DFT results

The point defect Va_W^0 (site 1 of 2) in Ta5W2VC8 in Cm (48-atom cell, from the pure elements) was studied in HSE06 (remark: doubtful: it includes the strain energy of another functional's geometry), where its defect formation energy equals 2.15 eV.
Within r²SCAN, the point defect Al_As^0 (next to 1 Al and 3 In) in In4Al3As7 in Imm2 (28-atom cell, from the pure elements) is found to have a defect formation energy of 2.94 eV.
The point defect v_Ti^0 in Ti2Mn4Al3 in P-3m1 (36-atom cell, from the pure elements) was studied in BEEF-vdW (remark: doubtful: it includes the strain energy of another functional's geometry), where its defect formation energy equals 2.81 eV.
The point defect W_Mo^0 in Zr2WMo3 in R-3m (24-atom cell, from the pure elements) was studied in PET-OMAD-S (machine-learned potential), where its defect formation energy equals -0.01 eV.
The point defect S_i^0 in Sb2STe2 in Cm (30-atom cell, from the pure elements) was studied in r2SCAN+D3(BJ), where its defect formation energy equals 1.01 eV.
Within MACE-MPA-0 (machine-learned potential), the point defect v_Se^0 (site 2 of 4) in MgPb7Se8 in P-1 (32-atom cell, from the pure elements) is found to have a defect formation energy of 1.91 eV.
A neutral Sn vacancy (site 1 of 3) in SnGeTe2 in C2 (36-atom cell, from the pure elements) was studied in r2SCAN+SOC (remark: doubtful: it includes the strain energy of another functional's geometry), where its defect formation energy equals 0.52 eV.
The point defect v_Sb^0 (site 8 of 8) in In3Ga5Sb8 in P3m1 (48-atom cell, from the pure elements) was studied in PET-OMat-S (machine-learned potential), where its defect formation energy equals 1.66 eV.
A neutral Zn-on-Ag antisite (14-fold site) in LaAg9Zn3 in P-1 (26-atom cell, from the pure elements) was studied in HSE06 (remark: doubtful: it includes the strain energy of another functional's geometry), where its defect formation energy equals -0.03 eV.
Within SevenNet-0 (machine-learned potential), a neutral In-on-Ga antisite (site 1 of 2) in InGa2AlP4 in I-4 (40-atom cell, from the pure elements) is found to have a defect formation energy of 0.56 eV.
The point defect Hf_i^0 in Cs2Li2HfSe4 in C222 (36-atom cell, from the pure elements) was studied in TM (remark: doubtful: it includes the strain energy of another functional's geometry), where its defect formation energy equals 2.13 eV.
Within MACE-MPA-0 (machine-learned potential), the point defect v_Sn^0 (site 1 of 3) in TiFe6Sn6 in P6/mmm (39-atom cell, from the pure elements) (remark: not the ground state) is found to have a defect formation energy of 1.63 eV.
The point defect v_Mg^0 in MgRh4Al3 in P4/mmm (32-atom cell, from the pure elements) was studied in HSE06 (remark: doubtful: it includes the strain energy of another functional's geometry), where its defect formation energy equals 3.08 eV.
The point defect v_Ge^0 (next to 1 Ni and 6 Pt) in RuPt4NiGe4 in Amm2 (30-atom cell, from the pure elements) was studied in HSE06 (remark: doubtful: it includes the strain energy of another functional's geometry), where its defect formation energy equals 2.41 eV.
Within rev-vdW-DF2, the point defect v_Mg^0 (site 2 of 2) in Mg2HfSnO6 in R3 (40-atom cell, from the pure elements) (remark: doubtful: it includes the strain energy of another functional's geometry) is found to have a defect formation energy of 9.04 eV.
Within PET-OMAD-S (machine-learned potential), the point defect Pd_Zr^0 in Sc2ZrPd in P4/mmm (32-atom cell, from the pure elements) is found to have a defect formation energy of -0.97 eV.